Our DFT code (PBE) predicts that the Σ = 5 (210) CSL boundary in W with C and H segregants has a grain boundary formation energy of -0.330 J/m2, an embrittlement potency of 0.286 eV per solute and a grain boundary excess length of 0.551 Å.

Our DFT code (PBE) gives the Pd Σ5(310) GB with Ge a grain boundary formation energy of 0.325 J/m2, an embrittlement potency of -0.115 eV per solute, a ΔE_seg of the most weakly bound solute of -0.881 eV and a grain boundary excess length of 0.860 Å.

GGA-PBE predicts that the Σ = 5 (210) CSL boundary in Al with Ca and Zn segregants has a grain boundary formation energy of -0.253 J/m2, a work of separation of 1.53 J/m2, a solute segregation energy ΔE_seg of -0.900 eV per solute and a ΔE_seg of the most weakly bound solute of -0.480 eV.

Our DFT code (PBE) gives a Σ3(112) boundary of Ta containing two C solutes a grain boundary formation energy of -0.534 J/m2, a solute segregation energy ΔE_seg of -0.612 eV per solute and an embrittlement potency of -0.627 eV per solute.

GGA-PBE gives Pd Σ11(113) with B and Y a grain boundary formation energy of 0.014 J/m2, an embrittlement potency of -0.051 eV per solute, a ΔE_seg of the most weakly bound solute of -0.256 eV and a grain boundary excess length of 0.825 Å.

GGA-PBE gives the palladium Σ = 11 (113) coincidence-site-lattice boundary containing zirconium a grain boundary formation energy of 0.286 J/m2, a solute segregation energy ΔE_seg of -0.061 eV per solute, a ΔE_seg of the most weakly bound solute of -0.061 eV and a grain boundary excess length of 0.620 Å.

GGA-PBE gives the Pd Σ5(310) GB with P a grain boundary formation energy of -0.187 J/m2, a solute segregation energy ΔE_seg of -1.65 eV per solute and a ΔE_seg of the most weakly bound solute of -1.65 eV.

Our DFT code (PBE) gives Ti Σ7(21-30) with Ca and Cl a grain boundary formation energy of -0.430 J/m2 and a solute segregation energy ΔE_seg of -1.20 eV per solute.

VASP (PBEsol) predicts that the Nb-doped Ni Σ5(100) twist grain boundary has a grain boundary formation energy of 0.880 J/m2, a solute segregation energy ΔE_seg of -0.709 eV per solute, an embrittlement potency of -0.437 eV per solute and a ΔE_seg of the most weakly bound solute of -0.709 eV.

GGA-PBE gives the B-doped Ta Σ3(112) grain boundary a grain boundary formation energy of -0.120 J/m2, a solute segregation energy ΔE_seg of -0.617 eV per solute, a ΔE_seg of the most weakly bound solute of -0.617 eV and a grain boundary excess length of 0.320 Å.

GGA-PBE predicts that the Al Σ5(310) GB with B has a grain boundary formation energy of 0.051 J/m2, a work of separation of 1.75 J/m2, a ΔE_seg of the most weakly bound solute of -0.658 eV and a grain boundary excess length of 0.718 Å.

Our DFT code (PBE) gives B-doped W Σ5(310) GB (2 dopant atoms) a grain boundary formation energy of -2.03 J/m2 and a grain boundary excess length of 0.469 Å.